DFT results

* T-phase (P42/nmc) HfO₂ (110) film with 6 layers of metal ions and vacuum on both sides, indexed on a 3.6 × 3.6 × 5.2 Å cell, with 3 H2O taken up on each face per 26 Å² cell: HSE06 on r2SCAN+rVV10 geometries (remark: this method missed its lab check; some molecules are loosely bound and turn easily; sensitive to the arrangement of H; the k-mesh can miss a band edge) average bulk-referenced IP of the two surfaces 6.79 eV
* freestanding (111) film of cubic-phase CeO₂ (fluorite, space group Fm-3m) with a thickness of 5 cation layers, with 1 NH3 taken up on each face per 51 Å² cell: r2SCAN+rVV10 (remark: not checked against measurements; sensitive to the arrangement of H; the k-mesh can miss a band edge) ionization energy averaged over both surfaces 5.37 eV, χ (mean of both faces) 3.24 eV, computed bandgap energy (counting any surface states) 2.13 eV
* isolated slab with 7 metal-atom layers built from bulk P21/c Hf₀.₅Zr₀.₅O₂ in the (101) orientation, Hf and Zr in alternate planes, bare: HSE06 on r2SCAN+rVV10 geometries (remark: not checked against measurements; the k-mesh can miss a band edge) ionization energy averaged over both surfaces 7.12 eV, χ (mean of both faces) 1.56 eV, computed bandgap energy (counting any surface states) 5.56 eV
* freestanding ZrO₂ membrane with (100) faces and 2 cation layers, derived from the polar oIII polymorph (Pca2_1), polar axis c, with 2 H2O taken up on each face per 26 Å² cell: one-shot HSE06 on r2SCAN+rVV10 orbitals and geometries (remark: this method missed its lab check; sensitive to the arrangement of H; the k-mesh can miss a band edge) average bulk-referenced IP of the two surfaces 6.89 eV